wurtzite ZnO with 50% Mg on the cation sublattice, (0001) film at +1% biaxial strain, one quasi-random Zn24Mg24O48 cell | LDA (remark: not checked against measurements) | longitudinal acoustic velocity along c (open circuit) 6.80 km/s